Calculated properties

Nb4FeP (space group #124), neutral antisite niobium on the iron sublattice (Nb_Fe), 24 atoms per supercell, pure elements as reference by PET-OMat-S (machine-learned potential) -> defect formation energy 2.5 eV
MgSc4Ag5(110) surface (space group #123), 9.4 Å thick film by r²SCAN+D3(BJ)-ATM -> work function φ 3.7 eV
Mg3Zn4O7 (space group #5), neutral magnesium vacancy (V_Mg) (site 2 of 2), 28-atom supercell by GGA-PBEsol -> total spin magnetic moment of the cell 2 μ_B, maximum site-projected spin moment 0.311 μ_B
CuInTe2 (space group #122), lutetium substituting for indium (Lu_In), 1-in-8 replacement by SevenNet-l3i5 (machine-learned potential) -> energy of substitution -1.4 eV
W2Mo3Se10, phosphorus substituting for selenium (P_Se) (site 2 of 5) in a sheet, 1-in-20 replacement by TASK -> CBM depth below vacuum 5.2 eV
PtS2 (space group #166), atomically thin sheet, N = 2 layers by DFT-LDA -> CBM depth below vacuum 4.9 eV
BaPtZn (space group #194), neutral barium vacancy (V_Ba), 24 atoms per supercell, pure elements as reference by r²SCAN -> defect formation energy 3.0 eV
ZrNi4P2 (space group #136), niobium substituting for zirconium (Nb_Zr), 1-in-4 replacement by GGA-PBEsol (remark: doubtful: the average over energy may be far from the value at the Fermi level itself, and can even change the other way) -> DOS near E_F (about ±0.4 eV) 0.699 states/eV per atom
Ti2RhCuAl8 (space group #123), silicon substituting for aluminum (Si_Al) (next to 5 Al, 2 Rh and 2 Ti), 1-in-16 replacement by PET-MAD-S 1.6 (machine-learned potential) -> energy of substitution 0.0 eV
TiCo4Al5 (space group P4/mmm), Ga substituting for Co (site 2 of 2), 1 in 16 by HSE -> DOS near E_F (about ±0.4 eV) 0.291 states/eV per atom
LaFeF6 (space group #225) by HSE12 -> magnetic moment per atom 0.6 μB/atom
Cd5ZnS4TeSe (space group #6) by r²SCAN -> mean atomic volume 26 Å³/atom